First-principles data

Formula; Space group; Method; rms vibrational amplitude of calcium along a single axis at T = 298 K [Å]; rms vibrational amplitude of cadmium along a single axis at T = 298 K [Å]; rms vibrational amplitude of arsenic along a single axis at T = 298 K [Å]
CaCd2As2; P-3m1; r2SCAN meta-GGA; 0.110; 0.113; 0.097